Ga5NP4 in Imm2, #44
functional: HSE06@PBE
theoretical band gap Eg: 1.04 eV

Hf2TiSSe5 in P3m1, #156, arsenic-on-sulfur substitution (As(S)), 1 in every 4 substituted
functional: HSE06+D3(BJ)
theoretical widest gap in the density of states around EF: 0.393 eV
theoretical energy separation between the highest filled and lowest empty states: 0.000 eV